Pca2_1 HfO2 (111) slab in vacuum (5 cation layers), polar axis c, 1×2 cell, with 1 × (F⁻ added on the positive face and O replaced by F on the negative face) per 90 Å² cell
functional: r2SCAN+rVV10
remark: not checked against measurements
avg. O bond length (O CN = 4, positive polar face): 2.17 Å
average q_Bader of O bound to 4 cations (P+ face): -1.35 e

Pca2_1 Hf0.5Zr0.5O2 (001) slab in vacuum (6 cation layers), polar axis c, Hf and Zr in alternate planes, with 1 × (O replaced by 2 Cl) on each face per 26 Å² cell, faces named by its polarization as cut
functional: r2SCAN+rVV10
remark: not checked against measurements; the film left that phase as it relaxed, and what it became depends on the search
avg. O bond length (O CN = 4, positive polar face): 2.19 Å
average q_Bader of O bound to 4 cations (P+ face): -1.36 e

a free-standing (001) film of 3 cation layers cut from polar orthorhombic (Pca21) ZrO2, polar axis c, with 1 × (F⁻ added on the positive face and O replaced by F on the negative face) per 27 Å² cell
functional: r2SCAN+rVV10
remark: not checked against measurements
avg. O bond length (O CN = 4, positive polar face): 2.23 Å
average q_Bader of O bound to 4 cations (P+ face): -1.35 e

free-standing (0001) film of 8 cation layers cut from layered hexagonal (P63/mmc) ZnO, indexed on a 3.4 × 3.4 × 4.4 Å cell, bare
functional: r2SCAN+rVV10
remark: not checked against measurements
average metal–oxygen bond distance for surface O bonded to 4 cations: 2.04 Å
Bader partial charge averaged over surface oxygen atoms bridging 4 cations: -1.26 e